Computed values

[PET-OMAD-S (machine-learned potential)] PdAu12In6 intermetallic (R-3): energy of formation = -0.12 eV per atom
[SG4] In3Se2S2 (R3m), N substituting for S (site 1 of 2), 1 in 8: density of states within about 0.4 eV of the Fermi level = 0.237 states/eV per atom
[r2SCAN+D3(BJ)] cadmium zinc sulfide (Cd3Zn2S5) (Imm2), (1 0 0) slab, 4.0 Å film: ionization potential = 6.21 eV
[PBEsol0] cobalt indate (Fd-3m): calculated gap between filled and empty levels = 2.710 eV, largest spin moment on one atom = 2.651 μB